{"formula": "Ba4TiSn3Si12O36", "sg": "P312", "xc": "HSE06", "calculated band gap with SOC [eV]": 5.30}